Calculated properties

We ran r2SCAN+D4 on Bi4Te4SeS (space group P2/m) and found that its hole mass (harmonic mean over directions) is 0.233 m_e and its energy of mixing from Bi2Te2Se and Bi2Te2S in the R-3m structure is 2.283 meV/atom.
When LaIrH6 (space group R-3m) is calculated with r2SCAN+D3(BJ), the hole mass (harmonic mean over directions) is 0.461 m_e.
When monoclinic CsNO2 (space group Cm) is calculated with LDA (remark: doubtful), the hole mass (harmonic mean over directions) is 2.906 m_e.
When Mg2CdZn3Se6 (space group P3m1) is calculated with r2SCAN, the hole mass (harmonic mean over directions) is 0.505 m_e.